uncovered (110) surface of SnO2 with the rutile structure, ordered monolayer of the carboxylic acid C12H22O2 (R-COOH → RCOO* + H*, R = undec-10-enyl, H* on a surface anion), areal density 3.11 nm⁻², 2-molecule supercell | r2SCAN+rVV10 on rev-vdW-DF2 geometries (remark: this kind of calculation missed its lab check; sensitive to the slab's thickness; such changes were mostly too negative) | ΔΦ (vacuum level shift, no band bending) -1.71 eV
cubic O3Y2 in Ia-3, No. 206, calcium at the yttrium position complexed with hafnium at the yttrium position, charge +1, spin 1/2, on the Y site with 6 O at a mean 2.28 Å and the Y site with 6 O at a mean 2.28 Å, about C1 symmetry, nucleus: O with 4 Y at 2.26 to 2.35 Å, 2.83 Å from the atom with the most spin | r2SCAN on HSE06 geometries | nuclear quadrupole coupling constant of ¹⁷O -1.91 MHz | net unpaired spin inside the atomic Voronoi polyhedron 0.092 electrons
bixbyite In2O3, rhodium at the indium position, charge +2, spin 1, on the In site with 6 O at a mean 2.18 Å, about Ci symmetry, nucleus: O with 4 In at 2.10 to 2.29 Å, 3.99 Å from the atom with the most spin, mean of 2 alike | DD-PBE0 on HSE06 geometries | ¹⁷O A_iso -2.68 MHz | anisotropic part b of the ¹⁷O hyperfine interaction (A∥ = a_iso + 2b) -1.56 MHz | nuclear quadrupole coupling constant of ¹⁷O -1.60 MHz | net unpaired spin inside the atomic Voronoi polyhedron 0.030 electrons
amorphous indium gallium zinc oxide with an atomic ratio of In:Ga:Zn = 1:1:2, O atom (bonded to 1 In, 1 Ga and 1 Zn; 3.41 Å from the defect) at an O vacancy holding two H (charge +2; as one H on metal and a hydroxyl; the missing O was bonded to 1 Ga and 2 Zn; nearest metals Ga at 1.9 Å, Zn at 2.0 Å, Zn at 2.5 Å, Ga at 3.3 Å and Zn at 3.4 Å) | r2SCAN (remark: such values missed their lab check; a learned potential made the glass; the sign means little, as η is near 1) | electric quadrupole coupling constant C_Q of the O-17 nucleus 4.57 MHz | asymmetry parameter η of the electric field gradient tensor 0.98
Ge-I, substitutional bismuth complexed with substitutional carbon, spin magnetic moments of 0 and 1 μB in charge states +1 and 0, respectively | DD-r2SCAN (remark: such values missed their lab check) | vertical electron photoionization energy of the defect in charge state 0 0.68 eV
third transition state in the aqueous cleavage of the Si-N bond of Si(NHSiH3)F2-NHSiH3 (a cluster model of silicon nitride) by HF2⁻ with NH4⁺, 3 further explicit waters, etchant at 1 mol/L, its parts already together, associative path; at this point: Si-F forms | ωB97M-V/SMD//B3LYP-D4 | WBI(Si–N_leaving) 0.78 | partial charge on the central Si from IAO population analysis 1.92 e | net atomic charge of the leaving N from IAO population analysis -1.17 e | Wiberg bond order (WBO) of the forming silicon–fluorine bond 0.09
hafnium substituting for aluminum near the interface of amorphous HfO2 on amorphous Al2O3, z = 1.1 Å into a-Al2O3 (z = 0 at interface 1), bonding neighbors: 5 O | HISS (remark: one site in one model; a metastable level in HSE06; the glass itself may hold the carrier; the same calculation in HSE06 missed its lab check) | Fermi level above the amorphous HfO2 VBM at which charge states +1 and 0 have equal formation energy 5.81 eV
a-ZrO2 on a-Al2O3, O atom (bonded to 3 Zr at 2.00 to 2.10 Å; 2.5 Å from the defect's centre; 1.5 Å into the amorphous ZrO2 from the interface) at an O vacancy (charge 0; 1.9 Å into the amorphous ZrO2 from the interface) in a stack | PBEsol ΔSCF on HSE06 geometries (remark: atoms' shifts narrowly missed their lab check; one small model of the interface) | ΔEB(O 1s) relative to the same atom in the defect-free system -0.05 eV | initial-state contribution to the O 1s core-level shift relative to the same atom without the defect 0.06 eV | final-state (screening) contribution to the O 1s binding energy shift relative to the same atom in the defect-free structure -0.11 eV
pristine (0001) facet of alpha-Al2O3, band of the antisymmetric Si-C stretch of CH3 bonded to Si (mixed with the rock of CH3 bonded to Si; 2 modes per cell) at the reacting site after the step SiMe3(NMe2) → SiMe3* + NMe2*, cell area 1.4 nm² | PBEsol (remark: not checked against measurements; other bonds also changed, which the equation doesn't show; the product may have lower forms) | infrared intensity per cell for polarization perpendicular to the surface 20 km/mol
180° ferroelectric domain wall parallel to (010) in the polar orthorhombic (Pca2_1) phase of Zr0.875Ti0.125O2, opposite tetragonal pattern on the two sides, polar layers in registry, local Pbca structure, one random alloy configuration, 168-site supercell | r2SCAN+rVV10 (remark: not checked against measurements) | DW energy -2 mJ/m² | average one-step migration barrier of a flat domain wall, O moving across the cation plane 173 mJ/m²
α-cristobalite SiO2(101) with single silanols (one OH per surface Si) at 4.9 per nm², reaction O-SiMe3* + Ti(OiPr)4 → O-Ti(OiPr)3* + SiMe3(OiPr) (inhibitor's displacement; following O-H* + SiMe3(NMe2) → O-SiMe3* + HNMe2; the grafted Si is bonded to one O of the surface), 1.63 nm² surface cell | HSE06-D3(BJ)//r2SCAN+rVV10 (remark: not checked against measurements) | adsorption energy of the reactant before it reacts (negative values mean binding) -1.53 eV | energy change on going from the separated reactants to the separated products -0.52 eV | reaction energy from separated reactants to separated products, best site found -0.73 eV | reaction energy from separated reactants to adsorbed products, before desorption -0.88 eV | energy of desorption of the gaseous product 0.37 eV
β-Si3N4(0001) functionalized with 6.0 NH2 and 6.0 NH per square nanometer, reaction N-Ta(NMe2)4* + NH3 + NH3 → N-Ta(NH2)(NMe2)3* + HNMe2 + NH3 (co-reactant's ligand exchange; following N-H* + Ta(NMe2)5 → N-Ta(NMe2)4* + HNMe2; the grafted Ta is bonded to one NH of the surface), 1.50 nm² supercell | r2SCAN+rVV10 | vacuum-referenced highest occupied level of the unreacted slab -4.37 eV | energy of the slab's lowest unoccupied state relative to the vacuum level before reaction -0.96 eV | vacuum-aligned highest occupied eigenvalue of the slab in the final state without any gas-phase product -4.43 eV | post-reaction slab LUMO (vs. vacuum, any volatile product removed) -1.11 eV
hydroxylated anatase TiO2(001) at a terminal OH coverage of 4.7 nm⁻², Cl atom (bonded to Si) of intact adsorbed SiHCl3, at a coverage of 0.78/nm² | r2SCAN on r2SCAN+rVV10 geometries (remark: the real surface's full reconstruction is left out) | net Bader charge of the chlorine atom in the ground state -0.74 e | Bader atomic charge q(Cl) in the core-hole final state, hole charge counted 0.03 e | ΔN_Bader of the adsorbate (core-hole state minus ground state, overestimates charge transfer) 0.16
amorphous indium gallium zinc oxide with an atomic ratio of In:Ga:Zn = 3:2:1, O atom (of a hydroxyl; neighbours Ga at 2.04 Å (which has 5 O), In at 2.22 Å (6 O), In at 2.41 Å (6 O); H at 0.972 Å; 0.97 Å from the defect) at interstitial H (charge +1; as a hydroxyl; nearest metals Ga at 2.5 Å, In at 2.6 Å, In at 2.8 Å, In at 3.1 Å and In at 3.3 Å) | HSE06 on r2SCAN geometries (remark: such values missed their lab check; a learned potential made the glass) | electric quadrupole coupling constant C_Q of the O-17 nucleus -6.63 MHz | asymmetry parameter η of the electric field gradient tensor 0.54
reaction Cu(hfac)(vtms)* → Cu(hfac)* + vtms* on Al-terminated θ-CuAl2(001) precovered with 13.7 H per nm², 1.83 nm² cell, hfac: hexafluoroacetylacetonate, vtms: vinyltrimethylsilane, SiC5H12 | rev-vdW-DF2 (remark: this method missed its lab check on clean surfaces' barriers; the barrier may be far too high, as the path may not begin at the reactant's lowest pose; the saddle has no imaginary mode on a rigid slab; the surface itself rearranges; the layer rearranges into a higher form than its reference, and a lower one may exist; may include a further rebuilding of the surface; further bonds break past the saddle) | ETS − E(gas-phase reactant) -1.34 eV
Si-C cleavage by HF2⁻(aq) in SiF3-C(SiH3)3 (cluster model for SiC or SiCO), extra explicit waters: 3, etchant: 1 M, mechanism: associative | LC-ωPBE-D3(BJ)/SMD//B3LYP-D4 (remark: this method missed its lab check) | Gibbs free energy of the reactant complex relative to the separated reactants at 25 °C 35.1 kJ/mol | Gibbs energy change from the separated reactants to the first intermediate (adduct) at 25 °C 5.2 kJ/mol | Gibbs free energy of TS2 (Si–F bond formation with H transfer) relative to the separated reactants at 25 °C 19.3 kJ/mol | Gibbs free energy of the second intermediate (adduct) relative to the separated reactants at 25 °C 11.0 kJ/mol | Gibbs free energy of intermediate 3 (bond cleaved, new group on the central atom) relative to the separated reactants at 25 °C 94.4 kJ/mol | Gibbs energy ΔG of the post-reactive complex relative to the reactants at infinite separation (25 °C) -104.0 kJ/mol
reaction of HF with Ge(OH)3–OGe(OH)3 (model compound for GeO2) that cleaves the Ge–O linkage in aqueous solution, no added explicit waters, c(etchant) = 1 mol dm⁻³, via an associative pathway | ωB97M-V/C-PCM//B3LYP-D4 (remark: this method missed its lab check) | Δ‡G at 25 °C (greatest increase from the reactants or any preceding local minimum) 74.0 kJ/mol | log10 of the pseudo-first-order Eyring rate constant per bond in s⁻¹ at 25 °C and 1 mol/L etchant -0.2
amorphous In-Zn oxide (In:Zn = 5:1), In atom (with a share of the trapped electrons; neighbours O at 2.07, 2.15, 2.23 and 2.62 Å; H at 2.18 Å; nearest metal In at 2.97 Å; 1.72 Å from the defect) at an O vacancy holding one H (charge -1; as H on metal; the missing O was bonded to 4 In; nearest metals In at 1.7 Å, In at 2.4 Å, In at 2.4 Å, In at 2.8 Å and Zn at 3.4 Å) | r2SCAN (remark: a learned potential made the glass; metals trap two of the electrons, and in HSE06 such forms are almost never as stable as charge +1) | additional s electron count in the atom's sphere compared with its defect-free value 0.09
clean Ir(111), band of the Ir-O stretch of O bonded to Ir and Mo (one mode per cell) at the reacting site after the step MoOCl4 → MoOCl3* + Cl*, cell area 1.0 nm² | r2SCAN+rVV10 (remark: such values missed their lab check in r2SCAN+rVV10; the product may have lower forms) | harmonic frequency 422 cm-1
Mn substituting for Al at the coincidence interface of Al-terminated θ-CuAl2(001) with Ti(0001), one solute atom per 1.08 nm², matched at 3:15 surface cells, rotated by 15°, Ti strained by 0.1% and -3.6% | RPBE (remark: the same calculation in r2SCAN missed its lab check; an idealized interface, with no sites tried inside the Ti; the partner has distorted; the interface was relaxed in a higher electronic state; the conductor would break within itself first; the fracture surfaces are metastable) | Rice-Wang change in work of separation per solute atom, solute on the CuAl2 fracture surface (negative if embrittling) 0.08 eV
non-crystalline In-Zn oxide of metal composition In:Zn = 1:5, Zn atom (bonded to 4 O at 1.92 to 2.04 Å), pristine, quenched model 4 | LAK on r2SCAN geometries (remark: such values missed their lab check; a learned potential made the glass) | ⁶⁷Zn NMR quadrupolar coupling parameter C_Q 23.4 MHz
borosilicate glass (BSG) with 4 B atoms per 15 Si atoms (Si30B8O72 cell), reaction Si-O + NH3 → Si-NH2 + H-O of one molecule with one Si-O bond, at one 1.62 Å bond selected for a low transition-state energy, attacked Si coordinated by 4 O, leaving O by 1 B and 1 Si, Si–O–B angle 126° | r2SCAN on r2SCAN+rVV10 geometries (remark: barely checked against measurements; the glass is a bond-switching model; probably about 0.2 eV too low, to judge by coupled cluster on molecules; the highest of 2 saddles; a higher saddle may lie on the way) | saddle-point energy (isolated molecule + pristine glass taken as zero) 0.91 eV | transition-state energy above the molecule's lowest state beside the bond 0.93 eV
amorphous In-Ga oxide (In:Ga = 2:1), In atom (bonded to 4 O and 1 H; to 5 O without the defect; 1.97 Å from the defect) at interstitial H (charge -1; as H on metal; nearest metals In at 1.9 Å, In at 2.0 Å, In at 2.3 Å, Ga at 3.2 Å and In at 3.3 Å) | LAK on r2SCAN geometries (remark: such values missed their lab check, which had only other elements; a learned potential made the glass; usually not the lowest form at this charge) | ¹¹⁵In NMR quadrupolar coupling parameter C_Q -215 MHz
Cl diffusion along the Σ7 (321)[-111] symmetric tilt grain boundary in bcc Mo | RPBE (remark: the same calculation in r2SCAN missed its lab check) | migration energy of the Cl–vacancy pair on Mo sites along [-111] 1.99 eV | migration energy of the Cl–vacancy pair on Mo sites along [1-45] 2.14 eV | energy barrier for Cl interstitial or interstitialcy migration along [-111] 0.58 eV | energy barrier for Cl interstitial or interstitialcy migration along [1-45] 2.87 eV